Computed values

Q: What does DFT (r2SCAN) give for O₈S₂SnTl (R3̄, #148)?
A: The electron effective mass is 13.00 m_e.

Task: estimate the DFT (r2SCAN) result for BaAlTaO5 (C2/c) (remark: elastically unstable).
Answer: elastic constant (C11) 213 GPa, elastic constant (C12) 72.0 GPa, elastic constant (C13) 91.1 GPa, elastic constant (C22) 289 GPa, elastic constant (C23) 93.5 GPa and elastic constant (C33) 250 GPa

Q: What does GW (G0W0 from r2SCAN) give for As₄Ca₃P₂Sr₃ (P6̄2m, #189)?
A: The computed least direct gap is 2.01 eV, the quasiparticle weight at valence top is 0.77, the quasiparticle weight at conduction bottom is 0.78, the computed band gap with spin-orbit coupling is 1.05 eV and the computed least direct gap with spin-orbit coupling is 1.95 eV.

Q: What does r2SCAN+rVV10 give for C7H13Cl2N3OPt (P-1)?
A: The mean Bader charge (N) is -1.13 e, the mean Bader charge (H) is 0.29 e, the mean Bader charge (Pt) is 0.73 e, the mean Bader charge (C) is 0.22 e, the mean Bader charge (O) is -1.24 e and the mean Bader charge (Cl) is -0.68 e.

Task: estimate the DFT (r2SCAN) result for CuNi₂Y₅ (I4/mcm, #140).
Answer: electrons per atom (filled shells, Y 4d) 2.1, band centre from the Fermi level (filled shells, Y 4d) -1.65 eV, electrons per atom (filled shells, Ni 3d) 8.9, band centre from the Fermi level (filled shells, Ni 3d) -2.05 eV, electrons per atom (filled shells, Cu 3d) 9.7 and band centre from the Fermi level (filled shells, Cu 3d) -2.97 eV

Q: What does DFT (r2SCAN) give for AgGa₂NaS₄ (I4̄, #82)?
A: The electrons per atom (filled shells, Ag 4d) is 9.9, the band centre from the valence band top (filled shells, Ag 4d) is -2.53 eV, the electrons per atom (filled shells, Ga 4s) is 0.9, the band centre from the valence band top (filled shells, Ga 4s) is -7.67 eV, the electrons per atom (filled shells, Ga 4p) is 1.7 and the electrons per atom (filled shells, S 3p) is 4.8.

Q: What does r2SCAN+rVV10 give for Br₂FTl (C2/m, #12) (remark: elastically unstable)?
A: The elastic constant (C46) is -2.0 GPa.

Task: estimate the DFT (r2SCAN) result for NiY₃Zn (Fmmm, #69).
Answer: interband ε2 (0.5 eV) 77, interband ε2 (0.75 eV) 48, interband ε2 (1 eV) 37, interband ε2 (1.25 eV) 27, interband ε2 (1.5 eV) 25 and interband ε2 (2 eV) 15

Task: estimate the DFT (r2SCAN) result for Se₃V₂ (P1̄, #2).
Answer: elastic constant (C44) 41.1 GPa, elastic constant (C55) 35.7 GPa, elastic constant (C66) 40.1 GPa, elastic constant (C14) -0.4 GPa, elastic constant (C15) 5.7 GPa and elastic constant (C16) 1.0 GPa

Task: estimate the r2SCAN+rVV10 result for SnGeS2 (Pm).
Answer: electron mass (at 5° from the normal to the bc plane) 0.22 m_e, electron mass (along b) 0.33 m_e and electron mass (at 5° from c) 0.62 m_e

Q: What does r2SCAN with spin–orbit coupling give for C₁₀H₁₂N₈O₄ (C2/c, #15)?
A: The valence spin splitting is 0.00 meV, the valence spin splitting coefficient α is 0.00 eV Å, the conduction spin splitting is 0.00 meV and the conduction spin splitting coefficient α is 0.00 eV Å.

Task: estimate the DFT (r2SCAN) result for PPtY (P6₃/mmc, #194).
Answer: mean Bader basin volume (Y) 14.4 Å³, mean Bader basin volume (Pt) 23.6 Å³ and mean Bader basin volume (P) 19.1 Å³

Task: estimate the DFT (r2SCAN) result for the 193Ir Mössbauer spectrum of Sc4Ir3Al (P4/mmm).
Answer: mean isomer shift against Ir metal 1.29 mm/s

Task: estimate the r2SCAN shifted to the HSE06 gap result for LiNbO2 (P63/mmc).
Answer: refractive index at long wavelengths 2.79, electronic permittivity 7.76, refractive index at 589 nm 3.13, birefringence at long wavelengths 0.954, birefringence at 589 nm 1.360 and onset of direct absorption at 1 per μm 2.41 eV

Q: What does DFT (r2SCAN) give for Ag₄Al₅Zn₂ (C2/m, #12)?
A: The resistivity times mean free path along worst axis is 19.5 ×10⁻¹⁶ Ω m².

Q: What does DFT (r2SCAN) give for ordered Sr₀.₅Ca₀.₅PtGa (P3̄m1, #164)?
A: The mean Bader charge (Sr) is 1.41 e, the mean Bader charge (Ca) is 1.41 e, the mean Bader charge (Pt) is -1.55 e and the mean Bader charge (Ga) is 0.14 e.

Task: estimate the DFT (r2SCAN) result for Cu5GeP (P4/mmm).
Answer: colour CIELAB (L*) 66, colour CIELAB (a*) 9, colour CIELAB (b*) -9 and colour CIELAB (C*) 12

Task: estimate the DFT (r2SCAN) result for MgPtZn₃ (Cmcm, #63).
Answer: volume 16.2 Å³/atom

Q: What does DFT (r2SCAN) give for AgYZn₃ (Cmcm, #63)?
A: The field gradient Vzz (Y) is -3.04 ×10²¹ V/m², the field gradient's asymmetry (Y) is 0.38, the field gradient Vzz (Ag) is 4.18 ×10²¹ V/m² and the field gradient's asymmetry (Ag) is 0.05.

Task: estimate the DFT (r2SCAN) result for Ba₂Fe₂NP₂ (C2/m, #12).
Answer: field gradient Vzz (P) -0.74 ×10²¹ V/m², field gradient's asymmetry (P) 0.58, field gradient Vzz (N) -1.18 ×10²¹ V/m², field gradient's asymmetry (N) 0.23, quadrupole coupling size (N) 0.584 MHz and highest NQR line (N) 0.472 MHz

Task: estimate the DFT (r2SCAN) result for Al₃Ga₂Zr (C2/c, #15).
Answer: mean Bader basin volume (Zr) 15.7 Å³, mean Bader basin volume (Ga) 20.8 Å³ and mean Bader basin volume (Al) 14.8 Å³

Q: What does DFT (r2SCAN) give for CaLaAg4Si4 (P4/mmm)?
A: The field gradient Vzz (Ca) is 0.42 ×10²¹ V/m², the field gradient's asymmetry (Ca) is 0.00, the quadrupole coupling size (Ca) is 0.419 MHz, the highest NQR line (Ca) is 0.090 MHz, the field gradient Vzz (La) is 6.10 ×10²¹ V/m² and the field gradient's asymmetry (La) is 0.00.

Q: What does DFT (r2SCAN) give for CrNiRh2 (I4/mmm)?
A: The colour CIELAB (L*) is 85, the colour CIELAB (a*) is 1, the colour CIELAB (b*) is 2 and the colour CIELAB (C*) is 2.

Task: estimate the DFT (r2SCAN) result for TiCu2Zn (Fm-3m).
Answer: mean Bader basin volume (Ti) 10.1 Å³, mean Bader basin volume (Cu) 14.4 Å³ and mean Bader basin volume (Zn) 13.3 Å³

Task: estimate the r2SCAN+U result for uranium(IV) oxide phosphate (Cmce, #64).
Answer: mean Bader basin volume (U) 17.1 Å³, mean Bader basin volume (P) 2.8 Å³ and mean Bader basin volume (O) 17.1 Å³

Q: What does DFT (r2SCAN) give for CsF₆NaSn (P312, #149)?
A: The formation energy is -2.96 eV/atom.

Q: What does DFT (r2SCAN) give for Al₃La₂Pd₅ (Ibam, #72)?
A: The electrons per atom (filled shells, Al 3p) is 2.0 and the band centre from the Fermi level (filled shells, Al 3p) is -2.82 eV.

Task: estimate the DFT (r2SCAN) result for Ca₂Pt₂Si (C2/c, #15).
Answer: absorption of a small sphere in water (400 to 700 nm) 20 μm²/μm³ and absorption of a small sphere in water (700 to 1350 nm) 5.1 μm²/μm³

Task: estimate the r2SCAN+rVV10 result for Cl₈In₂SnU (P1̄, #2).
Answer: electrons per atom (filled shells, In 5s) 1.9, band centre from the valence band top (filled shells, In 5s) -2.36 eV, electrons per atom (filled shells, In 5p) 0.8, electrons per atom (filled shells, U 6d) 2.1, electrons per atom (filled shells, U 5f) 2.8 and band centre from the valence band top (filled shells, U 5f) -0.87 eV

Task: estimate the DFT (r2SCAN) result for InPtSi (P4/nmm, #129).
Answer: shear modulus 34.1 GPa, Young's modulus 94.3 GPa, Poisson ratio 0.38, density 10 g/cm³, hydrostatic bulk modulus 134 GPa and universal anisotropy index 0.25

Q: What does DFT (r2SCAN) give for CaMg2Au (Cmcm)?
A: The quadrupole coupling size (Mg) is 4.52 MHz and the highest NQR line (Mg) is 1.21 MHz.

Q: What does DFT (r2SCAN) give for CuHfZn₄ (P4/mmm, #123)?
A: The mean Bader charge (Hf) is 0.94 e, the mean Bader charge (Cu) is -0.20 e and the mean Bader charge (Zn) is -0.19 e.